Simulation summary

Task: estimate the r²SCAN+rVV10 result for the reaction OH* + N2H4 → NHNH2* + H2O (surface group's replacement) on hydroxylated rutile SnO2(110) with 4.7 terminal OH and 4.7 bridging OH per nm² (1.29 nm² supercell) (remark: charge probably enters the slab's conduction band, so it's sensitive to the k-mesh and method; sensitive to the slab's thickness).
Answer: Bader charge of reacting Sn (TS) 2.49 e, Bader charge of reacting O (TS) -1.27 e, Bader charge of reacting N (TS) -0.54 e and Bader charge of reacting H (TS) 0.63 e